First-principles data

* AlIn4P5 (I-4m2): MACE-MPA-0+D3(BJ) (machine-learned potential) (remark: without LO-TO splitting) top zone-centre optical mode 401 cm^-1
* K2O8PbSe2 (R-3m), -2.4% biaxial strain in (11-20), no Poisson relaxation: DFT (PBEsol) (remark: without LO-TO splitting) top zone-centre optical mode 883 cm^-1
* Hf2InN (R-3m): DFT (PBEsol) room-temperature resistivity 21.8 uOhm cm
* Mg5OSe4 (I-4m2): DFT (r2SCAN) average electron effective mass 0.22 m0
* Y2Mn2IrRuGe4 (C222): HSE12 volume per atom 17.7 A^3/atom
* AlGa3P2Sb2 (P3m1): DFT (PBEsol) N(E) within ~0.2 eV of EF 0.036 states/eV per atom, polycrystalline shear modulus in the Voigt-Reuss-Hill approximation 36.49 GPa, Young's modulus (Voigt–Reuss–Hill average) 92.13 GPa, elastic tensor component C11 117.4 GPa, elastic tensor component C12 43.30 GPa, elastic tensor component C13 29.64 GPa
* ZnTe (F-43m), +1.2% uniaxial strain along [001]: PET-OMat-S (machine-learned potential) strain energy 0.491 meV atom⁻¹, uniaxial normal stress (compression negative) 0.409 GPa
* MoNb2Ru (Pmmm): DFT (PBEsol) volume per atom 15.8 A^3/atom